DFT (r2SCAN) predicts that an antimony–gallium divacancy (V_Sb–V_Ga) in zinc-blende GaSb (charge -2) (remark: such values missed their lab check, which had only other elements; one k-point can split like atoms by about 0.3 eV) has an initial-state Ga 2p binding-energy shift from the perfect crystal (mean over 3 atoms 5.3 Å from the defect's centre) of -0.49 eV.